Computed values

formula, symmetry, case, theory, remark, result
Si₃GeN₄O₂, P1, -, HSE03, doubtful: it includes the strain energy of another functional's geometry, formation energy referenced to the Cmc21 phases of Ge₂N₂O and Si₂N₂O 2.400 meV/atom
NiS (nickel sulphide), P3̄m1, -, DFT-PBE, -, density of electronic states g(E) within roughly 0.4 eV on either side of the Fermi level 0.751 states/eV per atom
Cd2SeTe, P3m1, "(11-20) surface, 9.1 Å film", revPBE, -, calculated E_g^dir 1.573 eV
Al₂In₂As₃Sb, Pmm2, -, PET-MAD-S 1.6 (machine-learned potential), -, bulk modulus 58 GPa